{"formula": "C_i near the SiO2/4H-SiC(11-20) interface", "case": "0.9 Å into the 4H-SiC from interface 1, bonded to 1 C + 2 Si at charge +2, bonded to 1 C + 3 Si at charge -2", "xc": "HSE06", "remark": "one site in one model; one charge is only metastable; a lower state of another sort isn't counted; the defect moves or rebonds away from this site; this method missed its lab check", "thermodynamic transition level ε(0/-1) relative to the 4H-SiC valence band maximum [eV]": 3.85, "0/-1 transition level below the CBM of 4H-SiC [eV]": -0.71, "0/-1 trap level above the valence band edge of amorphous SiO2 [eV]": 6.25, "separation between the amorphous SiO2 conduction-band edge and the 0/-1 trap level, EC − Et [eV]": 1.22}